{"compound": "ZrSiO4", "system": "H migration by the interstitial mechanism, zircon-type, charge +1", "method": "RPA+ on HSE06's orbitals", "remark": "this method missed its lab check", "migration barrier (along [0 0 1]) [eV]": 0.46}
{"compound": "CuC2N3", "space_group": "Cmcm", "system": "(100) surface, ending in CuC2N3 over CuC2N3", "method": "r²SCAN+rVV10", "outer atoms move out from slab middle (C) [Å]": 0.03, "outer atoms move out from slab middle (Cu) [Å]": -0.22}